First-principles data

hexagonal RbIn3Se2 (space group #191)
functional: DFT-PBEsol
density of states within about 0.2 eV of the Fermi energy: 0.339 states/eV per atom

orthorhombic IrCu2Al3 (space group #65), +2.4% (001) biaxial strain
functional: DFT (LDA)
density of states within about 0.2 eV of the Fermi energy: 0.254 states/eV per atom
strain energy per atom: 7.790 meV atom⁻¹
half-trace of the in-plane stress tensor (compression negative): 4.209 GPa

rhombohedral Mo2Ru3 (space group #166), +2% (10-10) biaxial strain
functional: DFT-PBE
density of states within about 0.2 eV of the Fermi energy: 1.228 states/eV per atom
strain energy per atom: 14.99 meV atom⁻¹
half-trace of the in-plane stress tensor (compression negative): 8.159 GPa

Nb2PAsS6 (space group Cm)
functional: PBE+D3(BJ)
density of states within about 0.2 eV of the Fermi energy: 0.401 states/eV per atom

rhombohedral Li3Ga2 (space group #166), fixed Li3Al2 cell
functional: DFT-PBE
density of states within about 0.2 eV of the Fermi energy: 0.200 states/eV per atom

hexagonal Mn6IrPd (space group #187), uniaxially strained by +0.8% along [0001]
functional: DFT-r2SCAN
density of states within about 0.2 eV of the Fermi energy: 0.767 states/eV per atom

Ti2InN MAX phase, under 6 GPa
functional: DFT-PBEsol
density of states within about 0.2 eV of the Fermi energy: 0.504 states/eV per atom

V2W3C2N3 (space group Pm), -3% biaxial strain in the (001) plane
functional: DFT-PBEsol
density of states within about 0.2 eV of the Fermi energy: 0.168 states/eV per atom